Computed values

the aqueous cleavage of the Si-O bond of Si(OH)2F-OSiH3 (a cluster model of SiO2) by HF, 3 further explicit waters, etchant at 1 mol/L, associative path
functional: PBE0-D3(BJ)/SMD//B3LYP-D4
remark: this method missed its lab check
Gibbs energy barrier at 25 °C (largest rise from the reactants or any minimum reached first): 45.0 kJ/mol
log10 of the Eyring rate per bond in s⁻¹ (25 °C, 1 mol/L of etchant): 4.9

NH3-aided reaction of Si(NHSiH3)2(OH)-NHSiH3 (SiN cluster model) with liquid water to break the Si-N bond, 3 additional explicit water molecules, 1 M etchant, associative pathway, not the lowest path found
functional: ωB97M-V/SMD//B3LYP-D4
remark: this method missed its lab check; ωB97M-V's Si-N barriers are far below those from measured etch rates
Gibbs energy barrier at 25 °C (largest rise from the reactants or any minimum reached first): 71.1 kJ/mol